{"compound": "niobium disilicide", "space_group": "P6_222", "system": "Sn impurity, rich limits set by the pure elements or spontaneous vacancies, ignoring other compounds", "method": "optB86b-vdW on r2SCAN geometries", "remark": "not checked against measurements", "activation energy for interstitial diffusion at equilibrium under Nb-rich conditions, referenced to the most stable site [eV]": 5.88, "activation energy for interstitial diffusion at equilibrium under Si-rich conditions, referenced to the most stable site [eV]": 5.08}
{"compound": "tantalum(III) nitride", "space_group": "P-62m", "system": "Li impurity, rich limits set by the pure elements or spontaneous vacancies, ignoring other compounds", "method": "r²SCAN", "remark": "not checked against measurements; may not be converged with the cell's size; this route is in doubt", "activation energy for interstitial diffusion at equilibrium under Ta-rich conditions, referenced to the most stable site [eV]": 5.29, "activation energy for interstitial diffusion at equilibrium under N-rich conditions, referenced to the most stable site [eV]": 7.99}
{"compound": "dititanium nitride", "space_group": "P4_2/mnm", "system": "Sb impurity, rich limits set by the pure elements or spontaneous vacancies, ignoring other compounds", "method": "PBEsol on r2SCAN geometries", "remark": "not checked against measurements", "activation energy for interstitial diffusion at equilibrium under Ti-rich conditions, referenced to the most stable site [eV]": 2.12, "activation energy for interstitial diffusion at equilibrium under N-rich conditions, referenced to the most stable site [eV]": 4.33}
{"compound": "tungsten monocarbide", "space_group": "P-6m2", "system": "Au impurity, rich limits set by the pure elements or spontaneous vacancies, ignoring other compounds", "method": "r²SCAN", "remark": "not checked against measurements", "activation energy for interstitial diffusion at equilibrium under W-rich conditions, referenced to the most stable site [eV]": 10.71, "activation energy for interstitial diffusion at equilibrium under C-rich conditions, referenced to the most stable site [eV]": 11.17}
{"compound": "titanium disilicide", "space_group": "Fddd", "system": "Os impurity, rich limits set by the pure elements or spontaneous vacancies, ignoring other compounds", "method": "PBEsol on r2SCAN geometries", "remark": "not checked against measurements", "activation energy for interstitial diffusion at equilibrium under Ti-rich conditions, referenced to the most stable site [eV]": 2.83, "activation energy for interstitial diffusion at equilibrium under Si-rich conditions, referenced to the most stable site [eV]": 4.84}
{"compound": "pentatitanium trisilicide", "space_group": "P6_3/mcm", "system": "Ga impurity, rich limits set by the pure elements or spontaneous vacancies, ignoring other compounds", "method": "PBEsol on r2SCAN geometries", "remark": "not checked against measurements", "activation energy for interstitial diffusion at equilibrium under Ti-rich conditions, referenced to the most stable site [eV]": 3.57, "activation energy for interstitial diffusion at equilibrium under Si-rich conditions, referenced to the most stable site [eV]": 2.00}
{"compound": "Ta4N5", "space_group": "I4/m", "system": "Zn impurity, rich limits set by the pure elements or spontaneous vacancies, ignoring other compounds", "method": "PBEsol on r2SCAN geometries", "remark": "not checked against measurements", "activation energy for interstitial diffusion at equilibrium under Ta-rich conditions, referenced to the most stable site [eV]": 5.81, "activation energy for interstitial diffusion at equilibrium under N-rich conditions, referenced to the most stable site [eV]": 7.11}
{"compound": "trinickel silicide", "space_group": "Pm-3m", "system": "Ir impurity, rich limits set by the pure elements or spontaneous vacancies, ignoring other compounds", "method": "optB86b-vdW on r2SCAN geometries", "remark": "not checked against measurements", "activation energy for interstitial diffusion at equilibrium under Ni-rich conditions, referenced to the most stable site [eV]": 4.41, "activation energy for interstitial diffusion at equilibrium under Si-rich conditions, referenced to the most stable site [eV]": 5.01}
{"compound": "dinickel silicide", "space_group": "Pnma", "system": "Sb impurity, rich limits set by the pure elements or spontaneous vacancies, ignoring other compounds", "method": "optB86b-vdW on r2SCAN geometries", "remark": "not checked against measurements; this route is in doubt", "activation energy for interstitial diffusion at equilibrium under Ni-rich conditions, referenced to the most stable site [eV]": 6.72, "activation energy for interstitial diffusion at equilibrium under Si-rich conditions, referenced to the most stable site [eV]": 5.11}
{"compound": "W2C", "space_group": "P-31m", "system": "dissolved Pt, rich limits set by the pure elements or spontaneous vacancies, ignoring other compounds", "method": "PBEsol on r2SCAN geometries", "remark": "not checked against measurements", "activation energy for interstitial diffusion at equilibrium under W-rich conditions, referenced to the most stable site [eV]": 4.70, "activation energy for interstitial diffusion at equilibrium under C-rich conditions, referenced to the most stable site [eV]": 4.81}
{"compound": "WN", "space_group": "Pm-3m", "system": "dissolved Ir, rich limits set by the pure elements or spontaneous vacancies, ignoring other compounds", "method": "RPBE on r2SCAN geometries", "remark": "not checked against measurements", "activation energy for interstitial diffusion at equilibrium under W-rich conditions, referenced to the most stable site [eV]": 5.82, "activation energy for interstitial diffusion at equilibrium under N-rich conditions, referenced to the most stable site [eV]": 6.30}
{"compound": "NbN", "space_group": "P-6m2", "system": "dissolved Be, rich limits set by the pure elements or spontaneous vacancies, ignoring other compounds", "method": "RPBE on r2SCAN geometries", "remark": "not checked against measurements", "activation energy for interstitial diffusion at equilibrium under Nb-rich conditions, referenced to the most stable site [eV]": 4.56, "activation energy for interstitial diffusion at equilibrium under N-rich conditions, referenced to the most stable site [eV]": 5.44}